Relaxed structures from a DFT study of O on C's site at the perfect screw dislocation in SiC (F-43m)

They can include metastable forms and reference structures, such as a clean host or a free molecule. Learned potentials proposed many of the starting structures, and made any amorphous part.

The defect in the dipole's cell (C287OSi288), relaxed in r2SCAN:
576
Lattice="16.3671 -15.1168 1.5399 15.8743 15.1168 -1.5401 0 0 12.3218" pbc="T T T"
Si 23.141 7.883 -0.709
C 10.64 7.189 -0.571
C 21.352 7.276 -0.557
Si 10.643 5.305 -0.517
Si 21.353 5.394 -0.529
Si 12.421 7.829 -0.467
C 12.417 9.715 -0.451
Si 19.549 10.427 -0.451
C 14.235 4.704 -0.374
C 19.575 4.755 -0.404
Si 16.009 5.354 -0.362
C 15.999 7.241 -0.403
Si 17.777 7.89 -0.424
C 17.769 9.779 -0.395
Si 14.192 10.362 -0.377
Si 14.262 2.818 -0.263
C 14.175 12.247 -0.281
C 17.819 2.22 -0.224
Si 15.939 12.906 -0.242
Si 24.753 2.969 -0.105
C 15.887 14.791 -0.059
Si 17.869 0.334 -0.035
Si 31.351 0.299 -0.017
Si 23.123 0.418 0.015
C 10.924 -0.396 0.05
Si 4.427 0.371 0.057
Si 27.736 2.751 0.166
C 19.771 -2.813 0.315
Si 10.876 -2.284 0.299
C 4.379 2.251 0.286
Si 21.546 -2.159 0.374
C 9.126 -2.991 0.527
Si 6.151 2.87 0.497
Si 9.09 -4.818 0.61
C 6.144 4.756 0.578
C 23.398 -5.344 0.664
Si 7.938 5.34 0.814
Si 24.019 5.444 0.833
C 7.942 7.23 0.769
C 24.033 7.305 0.805
C 7.277 -5.351 0.857
Si 25.182 -4.738 0.897
Si 9.736 7.83 0.923
C 25.159 -2.815 0.963
C 22.231 4.804 1.004
Si 20.457 7.911 1.017
C 20.457 9.803 1.048
Si 5.423 -2.133 1.143
C 8.274 -0.461 1.12
C 9.808 2.143 1.076
Si 22.164 2.932 1.106
C 11.553 4.682 1.069
Si 13.332 5.324 1.138
Si 18.681 5.381 1.142
C 13.322 7.211 1.092
C 18.676 7.269 1.104
Si 15.1 7.857 1.134
Si 11.514 10.348 1.068
C 3.651 -2.797 1.198
Si 26.945 -2.237 1.164
Si 11.578 2.793 1.182
C 16.906 4.732 1.191
C 15.091 9.744 1.158
Si 16.867 10.394 1.167
C 15.161 2.189 1.316
C 20.428 2.248 1.268
Si 16.925 2.845 1.3
C 16.841 12.281 1.266
C 26.838 -0.358 1.354
C 18.744 -0.3 1.549
Si 1.758 0.337 1.528
Si 9.95 0.265 1.464
Si 15.225 0.303 1.519
Si 28.644 0.28 1.482
Si 20.476 0.357 1.476
C 13.473 -0.355 1.561
C 5.323 -0.252 1.566
C 15.426 -12.931 1.707
Si 17.187 -12.27 1.749
C 28.597 2.158 1.723
C 17.08 -2.84 1.771
Si 13.518 -2.24 1.75
Si 18.845 -2.181 1.789
Si 3.48 2.875 1.827
C 17.158 -10.384 1.867
Si 13.565 -9.808 1.912
Si 18.932 -9.735 1.932
Si 15.341 -7.265 1.916
C 15.333 -5.377 1.883
Si 17.108 -4.726 1.882
C 11.755 -2.891 1.855
C 11.785 -10.465 1.991
C 13.563 -7.916 1.954
C 18.925 -7.848 1.963
C 20.704 -5.318 2.015
Si 11.762 -4.775 1.961
C 22.5 -2.789 2.049
Si 8.181 -2.246 2.013
Si 9.972 -7.275 2.141
Si 20.707 -7.207 2.061
C 9.982 -5.399 2.131
Si 22.495 -4.692 2.143
Si 7.002 0.447 2.1
C 7.058 2.311 2.09
Si 24.714 3.047 2.234
C 24.927 4.893 2.349
C 8.86 4.698 2.428
Si 23.134 7.926 2.392
C 26.103 -5.406 2.453
Si 6.372 -4.684 2.461
C 6.384 -2.784 2.543
Si 23.091 0.483 2.532
Si 8.863 2.805 2.493
C 10.637 7.206 2.509
C 21.348 7.299 2.538
Si 24.294 -2.234 2.553
C 23.023 2.346 2.645
Si 10.646 5.315 2.563
Si 21.341 5.416 2.572
Si 12.42 7.835 2.61
C 12.413 9.722 2.623
Si 19.549 10.422 2.631
C 27.871 -2.881 2.692
C 14.232 4.699 2.707
C 19.567 4.765 2.688
Si 16.008 5.35 2.72
C 15.999 7.238 2.677
Si 17.777 7.887 2.658
C 17.77 9.775 2.684
Si 14.191 10.366 2.699
Si 2.733 -2.177 2.798
Si 29.639 -2.236 2.805
C 12.483 2.157 2.787
Si 14.256 2.811 2.82
Si 19.561 2.878 2.802
C 14.17 12.253 2.792
Si 15.937 12.908 2.836
C 17.808 2.222 2.871
C 29.596 -0.352 2.976
C 2.638 -0.294 3.037
C 21.422 -0.252 3.043
Si 26.04 0.306 3.021
Si 31.349 0.303 3.04
C 15.878 14.794 3.018
C 10.734 -0.376 3.136
C 16.123 -0.326 3.088
Si 12.536 0.276 3.05
Si 17.866 0.335 3.058
Si 4.372 0.361 3.127
C 18.083 -12.894 3.269
Si 14.499 -12.308 3.276
C 14.419 -2.869 3.306
Si 16.18 -2.211 3.277
Si 27.672 2.807 3.325
C 14.478 -10.42 3.419
Si 16.253 -9.767 3.416
C 18.014 -5.341 3.448
Si 14.438 -4.754 3.415
C 19.766 -2.801 3.394
Si 10.835 -2.252 3.38
Si 21.537 -2.133 3.449
C 25.879 2.191 3.405
C 4.378 2.251 3.365
C 19.83 -10.358 3.48
C 16.244 -7.879 3.456
Si 12.667 -7.283 3.512
Si 18.023 -7.23 3.486
C 12.666 -5.4 3.486
Si 19.794 -4.693 3.51
C 24.384 -0.446 3.453
Si 10.868 -9.784 3.603
Si 21.609 -9.726 3.623
C 10.887 -7.906 3.627
C 21.607 -7.845 3.634
C 9.045 -2.813 3.605
Si 6.141 2.925 3.586
C 23.403 -5.36 3.743
Si 9.06 -4.733 3.692
C 6.14 4.785 3.665
Si 23.399 -7.245 3.793
Si 7.942 5.346 3.896
Si 24.027 5.436 3.892
C 7.943 7.233 3.851
C 24.031 7.303 3.894
C 7.267 -5.31 3.954
Si 25.213 -4.812 3.971
C 25.244 -2.981 4.035
Si 9.737 7.829 4.019
C 11.547 4.672 4.149
C 22.239 4.796 4.092
Si 20.451 7.917 4.108
C 20.448 9.801 4.138
Si 26.993 -2.266 4.237
Si 5.426 -2.154 4.224
C 9.79 2.116 4.178
Si 22.19 2.904 4.192
Si 13.329 5.319 4.218
Si 18.677 5.385 4.231
C 13.321 7.207 4.169
C 18.672 7.272 4.191
Si 15.1 7.856 4.212
C 15.093 9.744 4.233
Si 11.518 10.336 4.154
Si 16.869 10.396 4.245
C 3.652 -2.808 4.276
Si 11.569 2.779 4.27
C 16.904 4.734 4.277
C 16.847 12.284 4.341
C 27.036 -0.366 4.447
C 15.161 2.19 4.4
C 20.447 2.257 4.359
Si 16.923 2.847 4.389
C 13.472 -0.357 4.612
C 5.266 -0.287 4.621
C 18.772 -0.289 4.629
Si 1.76 0.337 4.615
Si 15.221 0.302 4.584
Si 28.739 0.282 4.557
Si 6.986 0.419 4.616
Si 20.528 0.373 4.551
Si 9.905 0.24 4.723
C 15.413 -12.928 4.783
Si 17.18 -12.271 4.824
Si 13.515 -2.242 4.819
C 28.611 2.165 4.81
C 17.156 -10.385 4.945
C 11.751 -2.895 4.913
C 17.085 -2.834 4.855
Si 18.85 -2.173 4.871
Si 3.482 2.875 4.907
Si 13.576 -9.793 4.987
Si 18.931 -9.737 5.012
C 13.567 -7.905 5.034
C 18.923 -7.851 5.042
Si 15.345 -7.259 4.997
C 15.336 -5.372 4.965
Si 11.761 -4.777 5.03
Si 17.111 -4.721 4.964
C 11.797 -10.428 5.065
Si 20.705 -7.215 5.139
C 20.699 -5.328 5.093
C 22.487 -2.819 5.108
C 24.386 -0.461 5.123
C 7.049 2.242 5.147
Si 9.97 -7.275 5.204
C 9.979 -5.398 5.182
Si 22.487 -4.709 5.214
Si 24.934 2.823 5.15
Si 8.174 -2.297 5.274
C 24.959 4.713 5.312
Si 24.296 -2.297 5.458
C 8.851 4.69 5.507
Si 23.138 7.899 5.476
C 26.103 -5.406 5.562
Si 6.361 -4.692 5.562
C 8.266 -0.468 5.609
Si 8.843 2.797 5.571
Si 10.643 5.304 5.643
Si 21.348 5.416 5.643
C 10.64 7.187 5.588
C 21.348 7.293 5.622
C 6.363 -2.808 5.654
C 23.155 2.26 5.654
Si 12.423 7.825 5.689
Si 17.775 7.893 5.741
C 12.422 9.708 5.701
Si 19.548 10.43 5.716
C 27.879 -2.895 5.782
C 14.234 4.705 5.789
C 19.575 4.766 5.772
Si 16.008 5.356 5.804
C 15.997 7.243 5.76
C 17.767 9.781 5.768
Si 14.196 10.359 5.778
Si 2.74 -2.171 5.877
Si 29.646 -2.245 5.89
Si 26.032 0.236 5.943
C 12.5 2.161 5.87
Si 14.262 2.819 5.903
Si 19.584 2.88 5.888
C 14.183 12.245 5.868
Si 15.946 12.905 5.913
C 17.823 2.224 5.959
C 29.608 -0.357 6.075
C 2.672 -0.286 6.118
C 21.381 -0.289 6.137
Si 12.619 0.276 6.13
Si 17.869 0.337 6.133
Si 31.361 0.302 6.131
Si 23.101 0.423 6.134
C 15.9 14.792 6.089
C 10.925 -0.394 6.214
C 16.113 -0.323 6.168
Si 4.432 0.371 6.215
C 18.084 -12.893 6.344
Si 14.51 -12.298 6.354
C 14.41 -2.865 6.387
Si 16.176 -2.209 6.357
C 4.385 2.251 6.442
Si 27.708 2.779 6.413
C 14.484 -10.414 6.497
Si 16.258 -9.764 6.495
C 16.246 -7.877 6.536
C 18.016 -5.343 6.529
Si 14.433 -4.752 6.496
C 19.771 -2.811 6.476
Si 10.877 -2.282 6.462
Si 21.545 -2.157 6.53
C 25.918 2.11 6.506
C 19.83 -10.356 6.561
Si 12.663 -7.285 6.593
Si 18.024 -7.229 6.566
C 12.656 -5.398 6.567
Si 19.795 -4.698 6.59
Si 10.88 -9.801 6.655
Si 21.608 -9.719 6.713
C 10.877 -7.913 6.706
C 21.608 -7.837 6.718
C 9.127 -2.987 6.693
Si 6.154 2.87 6.655
C 6.145 4.756 6.738
C 23.4 -5.346 6.823
Si 9.09 -4.814 6.778
Si 23.401 -7.239 6.875
Si 24.067 5.33 6.93
C 7.942 7.228 6.929
C 7.275 -5.339 7.042
Si 7.939 5.339 6.974
C 24.064 7.223 6.952
Si 25.187 -4.75 7.055
C 25.175 -2.826 7.118
C 22.264 4.787 7.149
Si 9.736 7.824 7.083
C 9.807 2.143 7.237
Si 22.285 2.929 7.23
C 11.551 4.682 7.231
Si 20.455 7.914 7.188
C 20.454 9.805 7.218
Si 11.524 10.325 7.225
Si 26.974 -2.284 7.31
Si 5.423 -2.131 7.31
C 8.273 -0.459 7.284
Si 11.576 2.794 7.344
Si 13.33 5.325 7.3
Si 18.681 5.386 7.311
C 13.32 7.212 7.254
C 18.673 7.274 7.271
Si 15.097 7.859 7.296
C 15.088 9.745 7.319
Si 16.863 10.397 7.329
C 3.65 -2.795 7.362
C 20.519 2.25 7.43
C 16.906 4.736 7.358
C 16.839 12.283 7.428
C 26.893 -0.41 7.505
C 15.163 2.191 7.483
Si 16.928 2.848 7.472
Si 9.949 0.265 7.626
Si 28.704 0.26 7.629
Si 20.496 0.357 7.64
C 13.474 -0.355 7.725
C 5.322 -0.251 7.728
C 18.759 -0.294 7.714
Si 1.769 0.338 7.682
Si 15.226 0.304 7.684
C 15.429 -12.928 7.854
Si 17.193 -12.268 7.9
C 17.085 -2.836 7.933
Si 13.518 -2.241 7.913
C 28.655 2.147 7.879
C 17.158 -10.382 8.026
C 15.335 -5.375 8.044
Si 17.111 -4.723 8.043
C 11.754 -2.895 8.017
Si 18.851 -2.178 7.952
Si 3.489 2.877 7.982
C 11.798 -10.45 8.136
Si 13.579 -9.8 8.065
Si 18.933 -9.734 8.093
C 13.565 -7.912 8.113
C 18.926 -7.846 8.124
Si 15.345 -7.262 8.076
Si 11.762 -4.78 8.123
Si 20.709 -7.207 8.222
C 20.707 -5.316 8.176
C 22.514 -2.788 8.21
Si 8.179 -2.247 8.178
Si 25.023 2.761 8.186
Si 9.981 -7.294 8.3
C 9.983 -5.414 8.294
Si 22.5 -4.696 8.303
Si 7.001 0.449 8.263
C 7.057 2.311 8.251
C 25.012 4.629 8.403
Si 23.153 7.869 8.541
C 26.106 -5.414 8.614
Si 6.372 -4.686 8.633
Si 23.134 0.436 8.647
C 8.859 4.697 8.589
C 6.381 -2.784 8.713
Si 24.317 -2.259 8.706
C 23.262 2.29 8.733
Si 8.861 2.805 8.654
Si 10.645 5.314 8.725
Si 21.365 5.39 8.723
C 10.635 7.204 8.672
C 21.358 7.275 8.694
C 27.892 -2.916 8.84
C 19.585 4.759 8.843
C 15.995 7.24 8.84
Si 12.419 7.833 8.774
Si 17.772 7.89 8.821
C 12.411 9.718 8.791
C 17.765 9.777 8.848
Si 19.544 10.423 8.794
C 12.48 2.157 8.948
C 14.229 4.701 8.869
Si 16.005 5.353 8.882
Si 14.188 10.363 8.865
Si 29.656 -2.254 8.959
Si 2.73 -2.175 8.961
C 17.838 2.224 9.029
Si 14.252 2.812 8.982
Si 19.61 2.874 8.96
C 14.167 12.25 8.96
Si 15.934 12.907 9.002
C 29.635 -0.368 9.121
Si 26.152 0.141 9.133
C 2.637 -0.291 9.199
C 21.459 -0.258 9.2
Si 12.534 0.274 9.212
Si 17.879 0.337 9.222
Si 31.381 0.3 9.192
O 26.215 1.957 9.195
C 15.878 14.793 9.186
C 10.731 -0.38 9.298
C 16.131 -0.325 9.25
Si 4.371 0.362 9.29
C 18.098 -12.892 9.418
Si 14.548 -12.308 9.425
Si 16.183 -2.211 9.439
C 14.42 -2.872 9.468
Si 10.833 -2.258 9.541
C 4.379 2.252 9.526
Si 27.821 2.756 9.472
C 14.482 -10.423 9.579
C 19.833 -10.357 9.639
Si 16.26 -9.765 9.578
C 16.244 -7.878 9.617
Si 18.025 -7.228 9.648
C 12.663 -5.412 9.648
C 18.016 -5.34 9.609
Si 14.437 -4.759 9.577
C 19.775 -2.8 9.554
Si 21.55 -2.14 9.615
C 24.448 -0.426 9.594
Si 10.903 -9.826 9.735
Si 12.667 -7.298 9.675
Si 19.797 -4.692 9.672
Si 6.141 2.925 9.748
Si 21.61 -9.725 9.783
C 10.888 -7.945 9.791
C 21.608 -7.844 9.795
C 9.044 -2.825 9.766
C 6.14 4.785 9.827
C 23.404 -5.363 9.905
Si 9.061 -4.75 9.852
Si 23.399 -7.248 9.954
C 7.942 7.233 10.013
C 24.061 7.205 10.021
C 7.275 -5.349 10.108
Si 25.214 -4.822 10.133
Si 7.942 5.346 10.057
Si 24.058 5.299 10.051
C 25.25 -2.992 10.195
C 22.265 4.739 10.231
Si 9.735 7.83 10.183
C 9.787 2.115 10.339
Si 22.314 2.858 10.337
C 11.545 4.672 10.311
C 13.318 7.209 10.334
C 18.672 7.267 10.346
Si 20.454 7.906 10.259
C 20.448 9.793 10.292
Si 11.514 10.337 10.326
C 3.648 -2.806 10.44
Si 27.02 -2.319 10.386
Si 5.422 -2.153 10.385
Si 11.566 2.778 10.43
C 16.906 4.733 10.432
Si 13.327 5.32 10.381
Si 18.681 5.38 10.383
Si 15.097 7.857 10.376
C 15.089 9.745 10.399
Si 16.865 10.397 10.408
C 20.516 2.245 10.496
Si 16.927 2.846 10.539
C 16.842 12.285 10.507
C 27.104 -0.444 10.558
C 15.162 2.189 10.554
Si 28.793 0.248 10.707
Si 15.221 0.301 10.742
Si 20.559 0.366 10.715
C 13.472 -0.36 10.771
C 5.262 -0.287 10.786
C 18.791 -0.289 10.789
Si 1.759 0.338 10.781
Si 6.983 0.419 10.778
C 15.462 -12.93 10.924
Si 9.902 0.239 10.883
C 28.724 2.131 10.922
Si 17.21 -12.269 10.976
C 17.087 -2.836 11.016
Si 13.513 -2.246 10.98
Si 18.857 -2.174 11.033
C 17.163 -10.383 11.106
C 15.333 -5.379 11.127
Si 17.111 -4.724 11.125
C 11.749 -2.903 11.073
Si 3.483 2.876 11.071
C 11.768 -10.5 11.231
Si 13.575 -9.817 11.156
Si 18.936 -9.735 11.173
C 13.557 -7.926 11.199
C 18.925 -7.85 11.203
Si 15.341 -7.268 11.16
Si 11.758 -4.788 11.192
Si 20.707 -7.214 11.301
C 9.978 -5.421 11.341
C 20.7 -5.328 11.254
C 22.49 -2.819 11.269
C 24.409 -0.459 11.272
C 7.046 2.242 11.31
Si 9.975 -7.306 11.365
Si 22.488 -4.708 11.376
Si 8.173 -2.301 11.431
Si 24.301 -2.29 11.616
C 24.919 4.748 11.595
C 26.1 -5.407 11.727
Si 6.362 -4.705 11.709
Si 8.841 2.797 11.733
C 8.85 4.69 11.668
C 6.364 -2.816 11.807
C 8.265 -0.471 11.767
C 23.068 2.24 11.912
C 27.869 -2.896 11.961
Si 2.735 -2.17 12.04
Si 26.086 0.224 11.995
C 26.188 1.991 12.046
C 12.499 2.16 12.028
Si 19.584 2.87 12.021
Si 29.638 -2.247 12.064
C 29.601 -0.364 12.256
C 2.666 -0.286 12.285
C 16.112 -0.326 12.324
C 21.394 -0.294 12.31
Si 12.618 0.275 12.289
C 18.087 -12.892 12.51
Si 14.575 -12.307 12.495
C 14.408 -2.869 12.547
Si 16.175 -2.212 12.516
C 14.489 -10.423 12.66
C 19.831 -10.356 12.722
Si 16.261 -9.764 12.658
C 16.246 -7.88 12.697
Si 18.024 -7.23 12.727
C 12.653 -5.406 12.728
C 18.014 -5.345 12.69
Si 14.43 -4.757 12.657
Si 12.655 -7.297 12.76
Si 19.794 -4.699 12.752
Si 10.848 -9.835 12.862
Si 21.609 -9.718 12.874
C 10.871 -7.931 12.872
C 21.608 -7.836 12.88
Si 23.401 -7.236 13.037
